Q: What does HSE06@PBE give for an ultrathin sheet of Bi1 Sb1 Se3?
A: The E_vac − E_VBM is 5.80 eV.

Task: estimate the PBEsol result for an ultrathin sheet of Bi1 Sb3 Se6.
Answer: E_vac − E_VBM 5.49 eV

Task: estimate the r2SCAN result for an ultrathin sheet of O1 Sn1 (ε_biax = +1% in plane).
Answer: E_vac − E_VBM 5.71 eV

Q: What does PBE give for a sheet of WCrO6 (on the lattice of WMoO6) (remark: doubtful)?
A: The E_vac − E_VBM is 8.92 eV.

Task: estimate the PBEsol result for an ultrathin sheet of Pt1 S2 (at the lattice parameters of PtSe2).
Answer: E_vac − E_VBM 6.22 eV

Q: What does HSE06@PBE give for a sheet of Bi4Te3Se3?
A: The E_vac − E_VBM is 5.93 eV.

Task: estimate the PBE result for a sheet of BiSbTe3.
Answer: E_vac − E_VBM 5.22 eV

Task: estimate the HSE06@PBE result for a sheet of CdBr2 (on the lattice of CdCl2).
Answer: E_vac − E_VBM 7.76 eV

Q: What does HSE06@PBE give for an ultrathin sheet of Mo1 Te2 (ε_biax = +2.4% in plane)?
A: The E_vac − E_VBM is 5.06 eV.

Task: estimate the r2SCAN result for a sheet of WSSe (remark: doubtful).
Answer: E_vac − E_VBM 5.98 eV

Q: What does PBE give for an ultrathin sheet of ordered SnSe0.5Te0.5 (ε_biax = +1% in plane) (remark: doubtful: the k-points may have missed a band edge, or a crossing of bands)?
A: The E_vac − E_VBM is 4.33 eV.

Q: What does r2SCAN give for an ultrathin sheet of ordered Sc2Se1.5Te1.5?
A: The E_vac − E_VBM is 5.74 eV.

Task: estimate the rSCAN result for an ultrathin sheet of Cl3 Y1 (at the lattice parameters of InCl3).
Answer: E_vac − E_VBM 8.67 eV

Q: What does r2SCAN give for a sheet of SrGeO2?
A: The E_vac − E_VBM is 3.45 eV.

Task: estimate the r2SCAN+rVV10 result for a sheet of Sn2SiGeSe8 (+2.4% biaxial strain in its plane).
Answer: E_vac − E_VBM 6.29 eV

Task: estimate the PBE result for an ultrathin sheet of Ga1 Se1 (ε_biax = +1.6% in plane).
Answer: E_vac − E_VBM 5.71 eV